Computed values

1. aqueous cleavage of the Si-H bond of Si-H at a corner of a ten-atom cage cut from silicon and capped with H, as on a (111) face (a cluster model of silicon) by HF with H3O⁺, 3 further explicit waters, etchant at 1 mol/L, its parts already together, direct path with no adduct: LC-ωPBE-D3(BJ)/SMD//B3LYP-D4 (remark: this method missed its lab check) Gibbs energy of the reactant complex relative to the separated reactants (25 °C) 29.3 kJ/mol, Gibbs energy of the transition state relative to the separated reactants (Si-F forms, Si-H breaks and H transfer, 25 °C) 152.0 kJ/mol, Gibbs energy of the product complex relative to the separated reactants (25 °C) -27.1 kJ/mol
2. O-deficient, Mg-doped monoclinic Hf₀.₇₅Zr₀.₂₅O₂ (P21/c), 6.25% of cation sites holding Mg and 3.12% of O sites empty for charge neutrality, stress-free, one quasi-random Hf23Zr7Mg2O62 cell: HSE06 (remark: not checked against measurements) mean optical permittivity 4.20